Ga2PtRhCa in #119 by DFT-r2SCAN => reflectance (λ = 450 nm) 51 %, reflectance (λ = 550 nm) 59 %, reflectance (λ = 633 nm) 57 %, reflectance (λ = 650 nm) 57 %
La4GeSe2S in Imma by r2SCAN+rVV10 => reflectance (λ = 450 nm) 25 %, reflectance (λ = 550 nm) 26 %, reflectance (λ = 633 nm) 29 %, reflectance (λ = 650 nm) 30 %
cubic perovskite VBaO3 by r2SCAN+U => reflectance (λ = 450 nm) 27 %, reflectance (λ = 550 nm) 23 %, reflectance (λ = 633 nm) 16 %, reflectance (λ = 650 nm) 14 %
AgCoLa2N in #123 by DFT-r2SCAN => reflectance (λ = 450 nm) 46 %, reflectance (λ = 550 nm) 52 %, reflectance (λ = 633 nm) 49 %, reflectance (λ = 650 nm) 49 %
SrIn2Al2 in I4/mmm by DFT-r2SCAN => reflectance (λ = 450 nm) 70 %, reflectance (λ = 550 nm) 61 %, reflectance (λ = 633 nm) 60 %, reflectance (λ = 650 nm) 60 %
rock-salt LaAs by r2SCAN+rVV10 => reflectance (λ = 450 nm) 32 %, reflectance (λ = 550 nm) 31 %, reflectance (λ = 633 nm) 34 %, reflectance (λ = 650 nm) 35 %
ZnFe5Ti4 in #123 by DFT-r2SCAN => reflectance (λ = 450 nm) 48 %, reflectance (λ = 550 nm) 49 %, reflectance (λ = 633 nm) 47 %, reflectance (λ = 650 nm) 47 %
Pd6Ca5Sr in #71 by DFT-r2SCAN => reflectance (λ = 450 nm) 48 %, reflectance (λ = 550 nm) 65 %, reflectance (λ = 633 nm) 72 %, reflectance (λ = 650 nm) 73 %
InCuSc in #189 by DFT-r2SCAN => reflectance (λ = 450 nm) 46 %, reflectance (λ = 550 nm) 54 %, reflectance (λ = 633 nm) 55 %, reflectance (λ = 650 nm) 55 %
Al4Mo2Yb in #139 by DFT-r2SCAN => reflectance (λ = 450 nm) 44 %, reflectance (λ = 550 nm) 50 %, reflectance (λ = 633 nm) 49 %, reflectance (λ = 650 nm) 49 %
AlGaV in #65 by DFT-r2SCAN => reflectance (λ = 450 nm) 52 %, reflectance (λ = 550 nm) 50 %, reflectance (λ = 633 nm) 51 %, reflectance (λ = 650 nm) 51 %
Ga2Ni2ScY in #164 by DFT-r2SCAN => reflectance (λ = 450 nm) 42 %, reflectance (λ = 550 nm) 49 %, reflectance (λ = 633 nm) 59 %, reflectance (λ = 650 nm) 60 %
Rh4Ni2Hf2B in #139 by DFT-r2SCAN => reflectance (λ = 450 nm) 56 %, reflectance (λ = 550 nm) 53 %, reflectance (λ = 633 nm) 54 %, reflectance (λ = 650 nm) 54 %
Pd2PtAu9 in P4/mmm by DFT-r2SCAN => reflectance (λ = 450 nm) 54 %, reflectance (λ = 550 nm) 51 %, reflectance (λ = 633 nm) 60 %, reflectance (λ = 650 nm) 61 %
AlCo4Se8 in #216 by DFT-r2SCAN => reflectance (λ = 450 nm) 32 %, reflectance (λ = 550 nm) 40 %, reflectance (λ = 633 nm) 42 %, reflectance (λ = 650 nm) 41 %
GaAgCu in #129 by DFT-r2SCAN => reflectance (λ = 450 nm) 64 %, reflectance (λ = 550 nm) 68 %, reflectance (λ = 633 nm) 68 %, reflectance (λ = 650 nm) 69 %